Calculated properties

At the r²SCAN+rVV10 level, the etch step *WBr4 + *Br → WBr5(g) (the W is an adatom, and takes Br from the terrace) on W(110) with a terrace Br coverage of 3.5 nm⁻² (lateral cell area of 1.13 nm²) (remark: a structure isn't fully relaxed; other bonds change too; the saddle may be that of another motion) shows a W-Br separation at the saddle point (bond formed in the reaction) of 2.60 angstrom, a length of the shortest of 3 scissile W-Br bonds in the transition-state geometry of 3.47 angstrom, a W–Br separation at the saddle point (longest of 3 bonds broken in the reaction) of 5.29 angstrom and a lower bound on the magnitude of the transition-state imaginary frequency of 10 cm^-1.